Computed values

DD-PBE0 on HSE06 geometries predicts that C on Si's site next to Cl on C's site in 4H-SiC in P63mc (4H polytype, charge 0, spin 1/2, on the hexagonal site of C and the quasi-cubic site of Si, about Cs symmetry) has a total spin population on the C atoms of 0.29 electrons, a total spin population on the Cl atoms of 0.02 electrons and a total spin population on the Si atoms of 0.69 electrons. PBEsol on HSE06 geometries gives N on C's site next to S on C's site in C in Fd-3m (charge +2, spin 1/2, about C3v symmetry) a total spin population on the C atoms of 0.26 electrons, a total spin population on the N atoms of 0.41 electrons and a total spin population on the S atoms of 0.34 electrons.